We ran r2SCAN molecular dynamics on the recoil ejection of Ge from the surface of bare Si0.5Ge0.5(100), with buckled dimers (p(2×2)) (kick along the outward normal to the Ge atom, which has 3 Ge-Ge and 1 Ge-Si bonds to the surface and lies 1.50 Å below the highest atom, 1.22 nm² cell at 0 K, one trajectory after a recoil of 9.73 eV) and found that its force pulling the Ge back (at 10.19 fs) is 2.83 eV/Å, its force pulling the Ge back (at 21.73 fs) is 2.95 eV/Å, its force pulling the Ge back (at 34.34 fs) is 1.93 eV/Å, its force pulling the Ge back (at 45.49 fs) is 1.26 eV/Å, its force pulling the Ge back (at 59.56 fs) is 1.60 eV/Å and its force pulling the Ge back (at 74.88 fs) is 1.95 eV/Å.